Computed values

| Crystal | System | Functional | Result |
|---|---|---|---|
| formation of Ru(SiH3)2(CO)3 from Ru(CO)3 and Si2H6 by gas-phase oxidative addition | - | ωB97X-D3(BJ) | atomic charge of Ru in the first reactant from Hirshfeld population analysis 0.20 e; bond length r(Si–Si) for the reacting bond of reactant 2 2.33 Å; bond order (Mayer) of the second reactant's Si-Si bond involved in the reaction 0.95; q_Hirshfeld(Si) at the reaction site in reactant 2 0.2 e |
| gas-phase reaction Ru(chd)(CO)2 + Si(NH2)4 → RuH(NHSi(NH2)3)(chd)(CO)2 | second reactant: a molecular model of an amino group; surface modeled: silicon nitride; chd: 1,3-cyclohexadiene | ωB97X-D3(BJ) | atomic charge of Ru in the first reactant from Hirshfeld population analysis 0.30 e; length of the reacting H–N bond in the second reactant 1.01 Å; Mayer bond order of the second reactant's reacting hydrogen–nitrogen bond 0.95 |
| gas-phase oxidative addition Ru(Me-amd)2(CO) + H2O → RuH(Me-amd)2(OH)(CO) | Me-amd: N,N'-dimethylacetamidinate | ωB97X-D3(BJ) | atomic charge of Ru in the first reactant from Hirshfeld population analysis 0.47 e; length of the reacting O–H bond in the second reactant 0.96 Å; Mayer bond order of the second reactant's reacting oxygen–hydrogen bond 1.00; Hirshfeld partial charge on the O atom of the second reactant -0.33 e |
| gas-phase oxidative addition Ru(chd)(CO)2 + SiH2Cl2 → Ru(SiH2Cl)(chd)Cl(CO)2 | chd: 1,3-cyclohexadiene | ωB97X-D3(BJ) | atomic charge of Ru in the first reactant from Hirshfeld population analysis 0.30 e; length of the reacting Si–Cl bond in the second reactant 2.04 Å; Mayer bond order of the second reactant's reacting silicon–chlorine bond 1.18; Hirshfeld partial charge on the Si atom of the second reactant 0.35 e |